Relaxed structures from a DFT study of the reaction Ni(CH2CHCH2)2* → Ni(CH2CHCH2)* + CH2CHCH2* on Ni-terminated δ-Ni2Si(100) (axes b < a < c) precovered with 6.7 CH3 per nm²

They can include metastable forms and reference structures, such as a clean host or a free molecule. Learned potentials proposed many of the starting structures, and made any amorphous part.

A slab (C7H21Ni48Si24), relaxed in rev-vdW-DF2 with the first 32 atoms held:
100
Lattice="10.2355 0 0 -0.551 10.2207 0 0 0 27.5" pbc="T T F"
Ni 0.311 1.679 6
Ni 7.85 4.234 6
Ni 5.154 6.789 6
Ni 2.457 9.344 6
Ni 4.737 0.949 6.646
Ni 2.041 3.504 6.646
Ni 9.58 6.059 6.646
Ni 6.883 8.614 6.646
Si 9.008 0.055 6.872
Si 6.311 2.61 6.872
Si 3.615 5.165 6.872
Si 0.918 7.72 6.872
Si 2.542 1.332 7.232
Si -0.155 3.887 7.232
Si 7.384 6.443 7.232
Si 4.687 8.998 7.232
Ni 8.507 2.226 7.459
Ni 5.81 4.782 7.459
Ni 3.114 7.337 7.459
Ni 0.417 9.892 7.459
Ni 6.777 0.401 8.104
Ni 4.081 2.956 8.104
Ni 1.384 5.511 8.104
Ni 8.923 8.067 8.104
Ni 0.762 2.154 8.508
Ni 8.3 4.709 8.508
Ni 5.604 7.264 8.508
Ni 2.907 9.819 8.508
Ni 9.268 0.329 9.154
Ni 6.571 2.884 9.154
Ni 3.874 5.439 9.154
Ni 1.178 7.994 9.154
Si 4.985 1.217 9.352
Si 2.291 3.77 9.374
Si 9.832 6.324 9.374
Si 7.138 8.876 9.353
Si 8.746 2.479 9.784
Si 6.044 5.032 9.787
Si 3.344 7.58 9.788
Si 0.654 10.138 9.787
Ni 4.927 9.25 9.941
Ni 2.777 1.581 9.98
Ni 0.083 4.138 9.985
Ni 7.62 6.691 9.981
Ni 7.209 0.857 10.533
Ni 4.496 3.404 10.561
Ni 1.801 5.952 10.564
Ni 9.348 8.505 10.562
Ni 0.362 1.738 10.987
Ni 7.906 4.288 10.987
Ni 5.202 6.862 10.979
Ni 2.527 9.397 10.979
Ni 4.696 0.919 11.606
Ni 2.012 3.464 11.631
Ni 9.544 6.025 11.632
Ni 6.857 8.569 11.607
Si 6.253 2.559 12.085
Si 3.544 5.094 12.134
Si 0.851 7.645 12.137
Si 8.409 10.212 12.089
Ni 5.786 4.777 12.211
Ni 3.096 7.319 12.237
Ni 0.413 9.867 12.211
Ni 8.486 2.204 12.251
Si 4.694 9.003 12.346
Si 2.553 1.347 12.406
Si -0.141 3.899 12.412
Si 7.401 6.453 12.407
Ni 6.792 0.416 12.837
Ni 4.127 2.947 12.962
Ni 1.405 5.528 12.965
Ni 8.914 8.108 12.963
C 1.842 0.606 14.06
H 8.613 2.35 14.115
C 9.398 3.166 14.075
H 5.917 4.886 14.084
C 6.694 5.703 14.059
H 3.289 7.531 14.122
C 4.07 8.345 14.07
H 0.504 10.02 14.085
H 2.692 0.196 14.618
H 1.41 1.447 14.617
H 0.019 2.766 14.631
H 8.965 4.006 14.633
H 7.552 5.302 14.614
H 6.254 6.535 14.621
H 4.937 7.953 14.617
H 3.64 9.195 14.618
C 4.228 2.703 14.893
C 1.357 5.451 14.91
C 8.684 8.171 14.897
H 4.443 1.662 15.176
H 1.621 4.438 15.246
H 7.642 8.368 15.187
H 3.252 3.003 15.305
H 5.014 3.353 15.309
H 0.345 5.709 15.258
H 2.078 6.17 15.33
H 8.999 7.194 15.296
H 9.326 8.959 15.319
